According to r²SCAN, a (001)-oriented film of AlCu (ca. 13 Å thick, in the ordered crystal's own setting, outermost Cu sites occupied by Ag) has a density of states within about 0.2 eV of the Fermi level of 0.260 states/eV per atom.
According to PBEsol, Co3Fe [Pm-3m] has a density of states within about 0.2 eV of the Fermi level of 1.116 states/eV per atom, a spin polarisation near the Fermi level of -53.69 % and a largest spin moment on one atom of 2.484 μB.
At the r²SCAN level, PtSeTe [P-3m1] shows a density of states within about 0.2 eV of the Fermi level of 0.349 states/eV per atom.
At the PBEsol level, a (100)-oriented film of ReCoB (film thickness ~8 Å) shows a density of states within about 0.2 eV of the Fermi level of 0.841 states/eV per atom.
At the r²SCAN level, TiNiSi4 [R-3m] shows a density of states within about 0.2 eV of the Fermi level of 0.317 states/eV per atom.
According to LDA, a (100)-oriented surface of tetragonal ferrous chloride (FeCl$_2$) [P4$_2$/mnm] (14.9-Å-thick slab) (remark: not the ground state) has a density of states within about 0.2 eV of the Fermi level of 1.071 states/eV per atom, a spin polarisation near the Fermi level of -99.97 % and a largest spin moment on one atom of 3.553 μB.
At the BLYP level, ZrTi4N5 [C2/m] shows a density of states within about 0.2 eV of the Fermi level of 0.414 states/eV per atom.
According to PBE, MnFe2Co [P4mm] has a density of states within about 0.2 eV of the Fermi level of 0.713 states/eV per atom, a mean Fermi velocity of 2.263 10⁵ m/s, a spin polarisation near the Fermi level of 55.43 % and a largest spin moment on one atom of 2.644 μB.
According to PBEsol, orthorhombic TaW$_2$ [Fmmm] has a density of states within about 0.2 eV of the Fermi level of 0.441 states/eV per atom and a mean Fermi velocity of 7.834 10⁵ m/s.
At the PBE level, a monoclinic WMoSi$_4$(100) slab [C2/m] (11.7-Å-thick slab) shows a density of states within about 0.2 eV of the Fermi level of 0.401 states/eV per atom.
At the PBEsol level, monoclinic molybdenum diphosphide (MoP$_2$) [C2/m] shows a density of states within about 0.2 eV of the Fermi level of 0.225 states/eV per atom.
According to PBEsol, a hexagonal CdPb(11$\bar{2}$0) slab [P$\bar{6}$m2] (5.1-Å-thick slab) (remark: doubtful) has a density of states within about 0.2 eV of the Fermi level of 0.517 states/eV per atom.